Task: estimate the RPA@r2SCAN result for half-Heusler LiMgP (F-43m).
Answer: heat of formation -0.9 eV per atom

Task: estimate the GGA-PBEsol result for TiNb3Si8 (Cm).
Answer: bulk modulus 160 GPa

Task: estimate the HSE result for Zn2Cd4Se2Te3S (#1) (biaxially strained by +2% in the (100) plane) (remark: without LO-TO splitting).
Answer: top zone-centre optical mode 261 cm-1

Task: estimate the r²SCAN result for ordered LiInSe0.5S1.5 (#5).
Answer: hole conductivity effective mass (directional harmonic mean) 0.620 m_e and maximum zone-centre vibrational frequency of the computational cell 367.7 cm-1